1. Na3Ce2PuTe6 (space group C2/m): r2SCAN+rVV10 formation energy per atom -1.5 eV/atom